| formula | symmetry | case | method | remark | result | lab value |
|---|---|---|---|---|---|---|
| Si$_4$CGe$_3$ | P3m1 | - | r2SCAN | - | elastic stiffness coefficient c$_{33}$ 253.2 GPa; elastic stiffness coefficient c$_{44}$ 56.23 GPa; Poisson's ratio from the Hill-averaged bulk and shear moduli 0.242; empirical-model Hv 8.831 GPa; longitudinal wave velocity of the polycrystalline aggregate 6.685 km/s; transverse elastic wave velocity in the polycrystal 3.898 km/s | - |
| Tl$_2$YBiS$_4$ | P$\bar{1}$ | - | TASK | - | theoretical bandgap 0.0 eV | - |
| Li$_9$BiSb$_2$ | Immm | biaxially strained by +1.5% in the (001) plane | LDA | - | directionally averaged hole effective mass (harmonic mean) 0.265 m_0 | - |
| LiAlS$_2$ (lithium aluminum disulfide) | I$\bar{4}$2d | - | HSE06 | - | elastic stiffness coefficient c$_{13}$ 42.83 GPa; elastic stiffness coefficient c$_{33}$ 68.51 GPa; elastic stiffness coefficient c$_{44}$ 37.83 GPa; Poisson's ratio from the Hill-averaged bulk and shear moduli 0.286; longitudinal wave velocity of the polycrystalline aggregate 6.301 km/s; transverse elastic wave velocity in the polycrystal 3.451 km/s | - |
| PbCd$_4$Se$_5$ | I$\bar{4}$ | - | TPSSh | - | theoretical bandgap 2.1 eV | - |
| β-magnesium pyrovanadate | - | -1% [010] uniaxial strain | HSE06 | - | maximum distance from V to its first-shell neighbors 1.803 angstrom; average lateral strain 0.158 % | - |
| Co2Se3 | P21/m | - | r2SCAN | - | minimum first-shell distance around Co 2.325 angstrom; maximum distance from Co to its first-shell neighbors 2.790 angstrom | - |
| MgTi$_3$Pt$_4$ | R$\bar{3}$m | - | SevenNet-0 (machine-learned potential) | without LO-TO splitting | top zone-centre optical mode 243 cm^-1 | - |
| LiTb2Co5B2 | P4/mbm | - | PBE | - | cell volume per atom 13 Å3/atom | - |
| CrS | P63/mmc | - | HSE12s | not the ground state | maximum local spin moment 3.465 μ_B | CrS (C2/c): ordered moment 3.4 μB (for Cr, 77 K) |
| LuScH4F2 | I4/mmm, #139 | - | r2SCAN | - | E$_f$ -1.6 eV per atom | - |
| CaK$_2$Se$_2$ | P$\bar{3}$m1 | - | MS0 | - | directionally averaged hole effective mass (harmonic mean) 2.633 m_0 | - |
| AgAl$_5$ | P4/mmm | - | r2SCAN | - | K$_0$ 97 GPa | - |
| Ta$_4$MoTe$_{10}$ | R3m | - | rev-vdW-DF2 | - | D(E) averaged from about 0.4 eV below to about 0.4 eV above E$_F$ 0.587 states/eV per atom | - |
| Heusler Co$_2$MnGa | - | (001) biaxial strain, ε$_∥$ = +3.6%, ε$_⊥$ = 0 | r2SCAN | - | net spin moment 1.2 μB per atom | unstrained Co2MnGa (cubic Heusler, Fm-3m): saturation moment per atom 1.01 μB |
| Ca2LaInS4 | P2/m | - | HSE06 | - | theoretical bandgap 0.4 eV | - |